When the (001) surface of Sr2GeN2 (P42/mbc) is calculated with DFT (r2SCAN), the ionization potential (IP) is 2.80 eV.
When a (01-11)-oriented anti-La2O3-type Mg3Sb2 surface is calculated with r2SCAN+rVV10, the ionization potential (IP) is 3.97 eV. Experiment gives Mg3Sb2 (P-3m1) an ionisation energy of 3.8 eV (photoemission threshold).
When a (100)-oriented AcAlN2 surface (No. 14) is calculated with DFT (r2SCAN), the ionization potential (IP) is 2.30 eV.
When a (011)-oriented Ca4As2O surface (No. 62) is calculated with r2SCAN+rVV10, the ionization potential (IP) is 3.29 eV.
We ran DFT (r2SCAN) on the (101) surface of Ag6GeO4(SO4) (No. 141) and found that its ionization potential (IP) is 6.00 eV.
We ran r2SCAN+rVV10 on the (010) surface of LiSr10Au3O15 (Cm) and found that its ionization potential (IP) is 3.63 eV.
We ran DFT (r2SCAN) on a (10-11)-oriented SrZn2F6 surface (No. 162) and found that its ionization potential (IP) is 7.86 eV.
When a (001)-oriented Nb2TeBr3 surface (No. 12) is calculated with r2SCAN+D4, the ionization potential (IP) is 4.71 eV.
When a (0001)-oriented NdMgAlGeTe2 surface (No. 166) is calculated with DFT (r2SCAN) (remark: 4f levels left out), the ionization potential (IP) is 5.57 eV.
We ran DFT (r2SCAN) on a (11-20)-oriented ZnBeTe2 surface (No. 160) and found that its ionization potential (IP) is 5.42 eV.
We ran DFT (r2SCAN) on a (001)-oriented Na2Ti3O7 surface (No. 11) and found that its ionization potential (IP) is 5.38 eV.
We ran r2SCAN+rVV10 on a (111)-oriented Na2MgHfTe4 surface (No. 10) and found that its ionization potential (IP) is 5.05 eV.
We ran DFT (r2SCAN) on a (021)-oriented Mg2TaBO6 surface (No. 62) and found that its ionization potential (IP) is 6.27 eV.
We ran DFT (r2SCAN) on a (01-12)-oriented MgSiF6 surface (No. 148) and found that its ionization potential (IP) is 10.13 eV.
We ran DFT (r2SCAN) on the (0001) surface of MgZn2N2 (P-3m1) and found that its ionization potential (IP) is 3.58 eV.
We ran r2SCAN+rVV10 on a (0001)-oriented In3Se3S surface (No. 164) and found that its ionization potential (IP) is 6.20 eV.